compound, symmetry, system, method, remark, result
bare (-111)-oriented monoclinic ZrO2 surface, -, "ordered monolayer of the carboxylic acid C9H18O2 (R-COOH → RCOO* + H*, R = octyl, H* on a surface anion)", r²SCAN+rVV10 on rev-vdW-DF2 geometries, this kind of calculation missed its lab check, coverage Γ with the lowest energy per adsorbed molecule (2.25 or 4.51) 2.25 molecules/nm²
MoNiP8, P-31c, structure optimized with r2SCAN, HSE06 hybrid DFT, "its Fermi surface is small, so slight doping could change this greatly; this method found a gap on its coarse mesh, which may be false", "ρλ along the a axis at constant λ 340 ×10⁻¹⁶ Ω m²; ρ₀λ product along c (constant mean free path approximation) 123 ×10⁻¹⁶ Ω m²; resistivity times electron mean free path (same λ for all states, from the directional mean of the conductivity) 214 ×10⁻¹⁶ Ω m²"
zinc-blende ZnTe, -, "Sb_Zn, μ_i = μ_i(pure element) for every species", HSE06 hybrid DFT, not checked against measurements, defect formation energy of the -2 charge state for E_F at the valence band edge 7.17 eV
WF6 adsorbed at the a-SiO2 surface with an F density of 4.1 per nm², -, "non-dissociative adsorption, θ = 0.69 nm⁻²", r²SCAN+rVV10, "one small patch, and a learned potential made the glass; the surface is metastable, as it has a lower form", net QTAIM charge of the adsorbate -0.02 e; vacuum level shift upon adsorption -0.07 eV
"lanthanum interstitial in amorphous hydrogenated silicon, 10 at.% hydrogen", -, "q = +2, midgap Fermi level, mean over the most stable site in each supercell", DD-PBE0 on r²SCAN geometries, not checked against measurements; a learned potential made the glass; charge or spin leaves the guest in some cells; an electronic state is unsure; the glass settled further in some cells, formation energy with μ_La set to the energy of an isolated La atom -5.15 eV
"O interstitial at the Σ27 boundary joining (1 -4 1) and (-11 -4 5) planes of two bcc Mo grains, asymmetric, misorientation 35.4°", -, "number 1 of 87 candidate sites, most stable first, ranked by a machine-learned force field, solute areal density 0.79 nm⁻²", r2SCAN meta-GGA, not checked against measurements; the solute changed the boundary's structure, energy of segregation from the most favorable bulk Mo site (negative for exothermic segregation) -2.74 eV
the gas-phase protolysis SiH2Cl2 + CH3OH → SiHCl2OCH3 + H2, -, -, transition-state theory with Eckart tunneling on ωB97M-V//ωB97X-D3(BJ), this method missed its lab check on rates, log10 of the high-pressure-limit rate constant (cm³ molecule⁻¹ s⁻¹) at 100 °C -29.3; log10 of the high-pressure-limit rate constant (cm³ molecule⁻¹ s⁻¹) at 200 °C -26.2; log10 of the high-pressure-limit rate constant (cm³ molecule⁻¹ s⁻¹) at 300 °C -24.1; log10 of the high-pressure-limit rate constant (cm³ molecule⁻¹ s⁻¹) at 400 °C -22.6
a-InGaO (In:Ga = 1:1), -, "In atom (bonded to 6 O at 2.14 to 2.23 Å), defect-free, melt-quenched sample 3", r2SCAN meta-GGA, "such values missed their lab check, which had only other elements; a learned potential made the glass; the sign means little, as η is near 1", quadrupole coupling constant C_Q of ¹¹⁵In -102 MHz; quadrupolar asymmetry 0.93
Rh, Fm-3m, "vacancy-mediated migration of tungsten, substituting for Rh, as a complex with a vacant Rh site", r2SCAN meta-GGA, -, "net atomic charge of W from Bader analysis, lowest-energy state 1.17 e; W magnetic moment in the lowest-energy configuration 0.0 μ_B; relaxation volume in the lowest-energy state -3.0 Å3; shortest W-Rh distance in the lowest-energy state 2.66 Å"
the gas-phase ion-pair formation e⁻ + (CF3)2C=CH2 → CF3C(CF2)CH2⁺ + F⁻ + e⁻, -, parent molecule: hexafluoroisobutene, r²SCAN-D4//ωB97X-D3(BJ), not checked against measurements, thermochemical threshold at 0 K 9.57 eV
m-HfO2, -, "Mn_Hf, charge 0, spin 3/2, about C1 symmetry, nucleus: O with 1 Mn at 1.86 Å and 2 Hf at 2.08 to 2.09 Å, 1.86 Å from the atom with the most spin", r²SCAN on HSE06 geometries, -, nuclear quadrupole coupling constant of ¹⁷O -4.98 MHz; integrated spin magnetization in the atom's Voronoi volume -0.009 electrons
one Fe adatom on free-standing monolayer 1H-MoS2 with a 21.8° pentagon-heptagon tilt boundary containing S-S bonds, -, "adsorption site, 120-atom periodic sheet", r²SCAN+rVV10, "the cell has a second, opposite boundary", HOMO energy relative to the vacuum level on the atom's side -5.50 eV; E_LUMO − E_vac (atom side) -5.43 eV